DFT results

lutetium-doped HfO2, monoclinic P21/c polymorph, 18.8% cation-site substitution, 4.69% of O sites vacant as compensation, unstressed, disorder represented by a single Hf26Lu6O61 quasirandom cell by r2SCAN+rVV10 → mean Bader charge of Lu 2.21 e, mean Bader charge of Hf 2.71 e, mean Bader charge of O -1.37 e
P42/nmc tetragonal ZrO2, Lu on 12.5% of cation sites, compensating O vacancies on 3.12% of O sites, unstressed, disorder represented by a single Zr28Lu4O62 quasirandom cell by r2SCAN+rVV10 → mean Bader charge of Lu 2.24 e, mean Bader charge of Zr 2.69 e, mean Bader charge of O -1.36 e
Lu+Ta co-substituted Hf0.5Zr0.5O2 with the tetragonal P42/nmc structure (cation-site fractions: 12.5% Lu, 12.5% Ta), unstressed, disorder represented by a single Hf12Zr12Lu4Ta4O64 quasirandom cell by r2SCAN+rVV10 → mean Bader charge of Lu 2.24 e, mean Bader charge of Hf 2.74 e, mean Bader charge of Zr 2.70 e, mean Bader charge of Ta 3.00 e, mean Bader charge of O -1.35 e
Lu-doped polar orthorhombic Hf0.5Zr0.5O2 (Pca2₁) with Lu on 6.25% of cation sites and charge-compensating vacancies on 1.56% of O sites, unstressed, disorder represented by a single Hf15Zr15Lu2O63 quasirandom cell by r2SCAN+rVV10 → mean Bader charge of Lu 2.21 e, mean Bader charge of Hf 2.73 e, mean Bader charge of Zr 2.69 e, mean Bader charge of O -1.36 e
lutetium-doped HfO2, monoclinic P21/c polymorph, 6.25% cation-site substitution, 1.56% of O sites vacant as compensation, in-plane lattice fixed to the polar phase's (001) plane at 0% biaxial strain, most stable orientation of this phase, one Hf30Lu2O63 special quasirandom structure by r2SCAN+rVV10 → mean Bader charge of Lu 2.19 e, mean Bader charge of Hf 2.72 e, mean Bader charge of O -1.36 e
Pca2₁ ZrO2 with Lu on 6.25% and Nb on 6.25% of the cation sites, unstressed, disorder represented by a single Zr28Lu2Nb2O64 quasirandom cell by r2SCAN+rVV10 → mean Bader charge of Lu 2.22 e, mean Bader charge of Zr 2.69 e, mean Bader charge of Nb 2.88 e, mean Bader charge of O -1.34 e
monoclinic (P21/c) HfO2 with Lu on 12.5% of the cation sites and Ta on 12.5% of the cation sites, stress-free, one quasi-random Hf24Lu4Ta4O64 cell by r2SCAN+rVV10 → mean Bader charge of Lu 2.21 e, mean Bader charge of Hf 2.72 e, mean Bader charge of Ta 3.03 e, mean Bader charge of O -1.35 e
P42/nmc tetragonal ZrO2, Lu on 6.25% of cation sites, compensating O vacancies on 1.56% of O sites, in-plane lattice fixed to the polar phase's (111) plane at +2% biaxial strain, most stable orientation of this phase, one Zr30Lu2O63 special quasirandom structure by r2SCAN+rVV10 (remark: the tetragonal cell is distorted, and is tetragonal only on average) → mean Bader charge of Lu 2.24 e, mean Bader charge of Zr 2.69 e, mean Bader charge of O -1.35 e
tetragonal (P42/nmc) ZrO2 with Lu on 3.12% of the cation sites and Ta on 3.12% of the cation sites, stress-free, one quasi-random Zr30LuTaO64 cell by r2SCAN+rVV10 → mean Bader charge of Lu 2.23 e, mean Bader charge of Zr 2.70 e, mean Bader charge of Ta 3.00 e, mean Bader charge of O -1.35 e
Lu+Ta co-substituted HfO2 with the tetragonal P42/nmc structure (cation-site fractions: 6.25% Lu, 6.25% Ta), unstressed, disorder represented by a single Hf28Lu2Ta2O64 quasirandom cell by r2SCAN+rVV10 (remark: the tetragonal cell is distorted, and is tetragonal only on average) → mean Bader charge of Lu 2.24 e, mean Bader charge of Hf 2.74 e, mean Bader charge of Ta 3.01 e, mean Bader charge of O -1.36 e
P42/nmc tetragonal ZrO2, Lu on 6.25% of cation sites, compensating O vacancies on 1.56% of O sites, unstressed, disorder represented by a single Zr30Lu2O63 quasirandom cell by r2SCAN+rVV10 → mean Bader charge of Lu 2.24 e, mean Bader charge of Zr 2.70 e, mean Bader charge of O -1.35 e